First-principles data

compound	symmetry	system	method	remark	result
tetragonal ZnMgTe2(110)	I-42d, #122	11.1 Å thin film	DFT-HSE06	-	average nearest-neighbour interatomic distance 2.659 Å; film thickness (nucleus to nucleus) 9.415 Å; min. internuclear distance 2.584 Å
trigonal SnMn2F6(11-20)	P-31m, #162	11.1 Å thin film	DFT-HSE06	-	average nearest-neighbour interatomic distance 2.089 Å; film thickness (nucleus to nucleus) 10.38 Å; min. internuclear distance 2.006 Å
tetragonal InIrO4(110)	I41md, #109	9.3 Å thin film	DFT-r2SCAN	-	average nearest-neighbour interatomic distance 1.949 Å; film thickness (nucleus to nucleus) 9.012 Å; min. internuclear distance 1.865 Å
tetragonal Pt4Mo(110)	I4/mmm, #139	5.8 Å thin film	DFT-r2SCAN	-	average nearest-neighbour interatomic distance 2.689 Å; film thickness (nucleus to nucleus) 3.779 Å; min. internuclear distance 2.645 Å
monoclinic Nb2Se(100)	C2/m, #12	20.8 Å thin film	DFT-r2SCAN	-	average nearest-neighbour interatomic distance 2.675 Å; film thickness (nucleus to nucleus) 18.97 Å; min. internuclear distance 2.626 Å
monoclinic PtTaSe3Te	Cm, #8	isolated sheet, 1 ML	r2SCAN+D3(BJ)	-	average nearest-neighbour interatomic distance 2.543 Å; distance between the outermost atomic planes 3.512 Å; a-axis lattice constant 3.633 Å; cell length b 6.132 Å
cubic NbSi(001)	P213, #198	5.0 Å thin film	DFT-r2SCAN	-	average nearest-neighbour interatomic distance 2.604 Å; film thickness (nucleus to nucleus) 3.002 Å; min. internuclear distance 2.594 Å
orthorhombic PtTa(110)	Pmma, #51	9.5 Å thin film	DFT-r2SCAN	-	average nearest-neighbour interatomic distance 2.666 Å; film thickness (nucleus to nucleus) 8.143 Å; min. internuclear distance 2.606 Å
cubic RhMnHf2(110)	Fm-3m, #225	11.2 Å thin film	DFT-PBEsol	-	average nearest-neighbour interatomic distance 2.708 Å; film thickness (nucleus to nucleus) 9.061 Å; min. internuclear distance 2.638 Å
monoclinic GaAgSTe(010)	Cc, #9	8.4 Å thin film	DFT-HSE06	-	average nearest-neighbour interatomic distance 2.443 Å; film thickness (nucleus to nucleus) 7.664 Å; min. internuclear distance 2.280 Å
AuInTe2	P21	(100) surface, 20.5 Å film	DFT-PBEsol	-	average nearest-neighbour interatomic distance 2.664 Å; film thickness (nucleus to nucleus) 17.43 Å; min. internuclear distance 2.594 Å
orthorhombic MnNbTaB4(010)	Imm2, #44	6.4 Å thin film	DFT-PBEsol	-	average nearest-neighbour interatomic distance 1.970 Å; film thickness (nucleus to nucleus) 4.807 Å; min. internuclear distance 1.729 Å
orthorhombic Cu2Au3Pd3(100)	Immm, #71	5.9 Å thin film	DFT-r2SCAN	-	average nearest-neighbour interatomic distance 2.636 Å; film thickness (nucleus to nucleus) 3.948 Å; min. internuclear distance 2.562 Å
monoclinic Ag2GeS3(010)	Cc, #9	6.0 Å thin film	DFT-r2SCAN	-	average nearest-neighbour interatomic distance 2.280 Å; film thickness (nucleus to nucleus) 4.816 Å; min. internuclear distance 2.151 Å
triclinic Ta2CuO6(100)	P-1, #2	14.6 Å thin film	DFT-HSE06	not the ground state	average nearest-neighbour interatomic distance 1.864 Å; film thickness (nucleus to nucleus) 13.09 Å; min. internuclear distance 1.792 Å
orthorhombic MoZrO4(100)	Cmmm, #65	6.7 Å thin film	DFT-r2SCAN	-	average nearest-neighbour interatomic distance 1.955 Å; film thickness (nucleus to nucleus) 6.234 Å; min. internuclear distance 1.855 Å